DFT results

compound; system; theory; remark; most stable charge state over the full E_F range of the a-InGa3Zn2O8 bandgap [e]
near-interfacial V_O defect with one H atom added, a-Al2O3 on a-InGa3Zn2O8; at a depth of 1.1 Å in amorphous InGa3Zn2O8 from interface 1; HISS; "one site in one model; shallow levels aren't counted; the passivant doesn't stay bonded at the defect; includes a wider rearrangement of the stack"; 3
interstitial H near the interface of amorphous HfO2 on amorphous InGa3Zn2O8; 1.1 Å into the amorphous InGa3Zn2O8 from interface 1, bonded to 1 O at charge +1, bonded to 2 Zn at charge -1; HISS; "one site in one model; shallow levels aren't counted"; 1